crystal & case & theory & remark & energy of the transition state relative to the gas-phase reactant [eV] \\
\hline
BH$_{3}$* → BH$_{2}$* + H* on Mo(110) precovered with 10.7 O/nm² & surface cell area 1.12 nm² & rev-vdW-DF2 & this method missed its lab check on clean surfaces' barriers; the layer has a lower arrangement that the search missed; the barrier may be far too high, as the path may not begin at the reactant's lowest pose; the layer rearranges into a higher form than its reference, and a lower one may exist; the barrier may be too low, as DFT didn't follow the whole path; any barrier to entering the layer is left out & -1.28 \\